Simulation summary

Formula; System; Method; Remark; Log10 of the rate of crossing the barrier in s⁻¹ (from the gas at 1 Torr, per free site, 150 °C); Log10 of the rate of crossing the barrier in s⁻¹ (from the gas at 1 Torr, per free site, 250 °C); Log10 of the rate of crossing the barrier in s⁻¹ (from the gas at 1 Torr, per free site, 350 °C); Log10 of the rate constant of crossing the barrier in s⁻¹ (from the adsorbed state, 150 °C); Log10 of the rate constant of crossing the barrier in s⁻¹ (from the adsorbed state, 250 °C); Log10 of the rate constant of crossing the barrier in s⁻¹ (from the adsorbed state, 350 °C)
a-SiO2 with 4.1 F/nm²; ligand transfer F* + In(CH3)3 → CH3* + InF(CH3)2, which hands CH3 to a top Si atom (originally bonded to 3 O and 1 F), A = 1.45 nm² per surface cell; transition-state theory on rev-vdW-DF2//r2SCAN+rVV10; "r2SCAN+rVV10 missed its lab check on barriers; one patch of a glass that a learned potential made; the surface is metastable, as it has a lower form"; -9.8; -8.0; -6.8; -3.9; -1.0; 0.9